| Compound | Space group | System | Theory | Remark | Result |
|---|---|---|---|---|---|
| wz-GaN with a cation-site Sc concentration of 8.33% | - | (0001) growth plane, -1% biaxial strain, disorder represented by a single quasi-random Ga44Sc4N48 supercell | r2SCAN+rVV10 | not checked against measurements | static dielectric constant perpendicular to c at fixed strain 9.60; ε_zz (static, z ∥ c) at constant strain 10.88 |
| Ga–Hg pair (neutral atoms, isolated) | - | lowest state found, classical two-body scattering using the repulsive portion of V(R), COM collision energy | scalar-relativistic Hartree-Fock | not checked against measurements | elastic momentum-transfer cross section Q_m at 100 eV 4.84 Å²; elastic momentum-transfer cross section Q_m at 300 eV 3.13 Å²; elastic momentum-transfer cross section Q_m at 1000 eV 1.75 Å²; elastic momentum-transfer cross section Q_m at 3000 eV 0.972 Å² |
| the reaction CH3C(C)CH2* → CH3C(C)CH* + H* on Rh(111) | - | - | rev-vdW-DF2 | - | C-H separation at the saddle point for the dissociating bond 1.58 angstrom; absolute value of the transition-state imaginary frequency, frozen slab 795 1/cm; net Bader charge of the adsorbate at the transition state -0.37 e; ZPE(TS) − ZPE(reactant state) -0.14 eV |
| baddeleyite-type HfO2 | - | Fe_Hf, isotropic average, -1 charge state, 5 unpaired spins, electron-phonon scattering not included | r2SCAN + T-matrix and Boltzmann transport | this method missed its lab check on dopants that give free carriers; the defect's scattering is probably a little low; leaves out scattering by the defect's spin or reorientation; the host's anharmonic force constants fit less well than usual | k_L (300 K, defect conc. 1e17 cm⁻³) 13.0 W/(m·K); κ_ph (T = 300 K, n_def = 1 × 10¹⁸ cm⁻³) 13.0 W/(m·K); lattice thermal conductivity κ_l (300 K, 1e19 defects/cm³) 12.9 W/(m·K); lattice heat conductivity for 1 × 10²⁰ defects per cubic centimetre at 300 K 11.6 W/(m·K); lattice thermal conductivity κ_L (300 K, 1e21 defects/cm³) 7.05 W/(m·K) |
| m-ZrO2 (P21/c) with 12.5 cat.% Ce clustered on adjacent cation sites | - | Zr28Ce4O64 cell at its equilibrium lattice parameters | HSE | not checked against measurements | mean optical dielectric constant 4.61 |
| diamond cubic Si | Fd-3m | interstitial Ag, charge +1, no free-carrier scattering, 1e20 defects/cm³ | HSE06 (partly with r2SCAN force constants) + T-matrix and Boltzmann transport | the same calculation in r2SCAN missed its lab check on dopants that give free carriers | lattice contribution to thermal conductivity at 300 K including boundary scattering with L_b = 20 nm 13.2 W/(m·K); lattice contribution to thermal conductivity at 300 K including boundary scattering with L_b = 100 nm 24.9 W/(m·K); lattice contribution to thermal conductivity at 300 K including boundary scattering with L_b = 1000 nm 36.7 W/(m·K) |
| P-doped silica glass (PSG, atomic P/Si = 1/8, Si32P4O74 supercell) | - | one H2O molecule, in the ring of 8 Si and 8 O forming one cell's limiting constriction, whose centre lies 1.46 Å from the nearest atom of the undistorted network, shortest contact 1.56 Å for H···O | r2SCAN+rVV10 | the glass is a bond-switching model; a lower path may be missing | hop distance over the barrier 3.8 angstrom; maximum net displacement of a glass atom in the jump over the barrier 0.6 angstrom; E_m of that single hop from its higher-energy site (coarser settings) 0.29 eV; ΔE‡ for that one hop from the deeper to the shallower site (coarser settings) 0.62 eV |
| amorphous SiO2 with 4.1 OH per nm² | - | reaction [CH3O3S]* + HfCl4 → Cl* + [CH3O3S]HfCl3 at a full inhibitor layer of methanesulfonic acid (bound by MeSO3H + OH* → CH3SO3* + H2O; 3.4 per nm²), less one molecule per cell,, 1.45 nm² cell, gas at 10 Pa | transition-state theory on HSE06-D3(BJ)//r2SCAN+rVV10 | not checked against measurements; an unconfirmed saddle; one patch of a glass that a learned potential made; the separated products may be too high; the slab has a lower form; with estimated vibrations | log10 of the net turnover frequency in s⁻¹ at 150 °C, neglecting competing reactions -1.8; log10 of the net turnover frequency in s⁻¹ at 250 °C, neglecting competing reactions -0.7; log10 of the net turnover frequency in s⁻¹ at 350 °C, neglecting competing reactions -0.8 |
| acid dissociation [ZrCl(OH)3(H2O)2] ⇌ [ZrCl(OH)4(H2O)]⁻ + H⁺ in water | - | - | PBE0-D3(BJ)/SMD//B3LYP-D4 with 12 explicit outer waters | the same calculation in ωB97M-V/SMD missed its lab check; the method's mean absolute error on like measurements is 2.2 log units; a species may have a lower form | dissociation constant (pKa, 25 °C) 5.3 |
| aqueous Si–Ge hydrolysis (cluster: SiH2(GeH3)-GeH3, model for: SiGe, reagent: H2O, assisting species: H3PO4) | - | microsolvated by 3 additional H2O, c(etchant) = 1 mol/L, direct path without an adduct | ωB97M-V/C-PCM//B3LYP-D4 | this method missed its lab check; ωB97M-V's barriers for Ge and SiGe are far above those from measured etch rates | Δ‡G at 25 °C (greatest increase from the reactants or any preceding local minimum) 137.5 kJ mol⁻¹; decadic logarithm of the Eyring–Polanyi rate per bond in s⁻¹ at 25 °C with etchant at 1 mol dm⁻³ -11.3 |
| amorphous indium-gallium oxide (1:1 In:Ga) | - | O atom (neighbours Ga at 1.84 Å (which has 4 O), Ga at 1.92 Å (4 O), In at 2.09 Å (5 O); 2.4 Å from the defect) at an O vacancy (charge +2; the missing O was bonded to 2 In and 1 Ga; nearest metals In at 2.2 Å, In at 2.2 Å, Ga at 2.3 Å, Ga at 3.5 Å and Ga at 3.5 Å) | LAK ΔSCF on r2SCAN geometries | not checked against measurements; a learned potential made the glass; without the cell's charged background, about 0.2 eV higher per unit of positive charge | O 1s core-level binding energy shift relative to the O average in the defect-free film 1.09 eV |
| initially bare Pt(111), after adsorbing 3.7 I per nm² | - | removal of one surface atom as PtI2(g), 0.80 nm² cell | RPBE//r2SCAN+rVV10 | not checked against measurements; an upper bound | lowest removal energy found among the sites, with any ligands supplied by the surface 3.81 eV |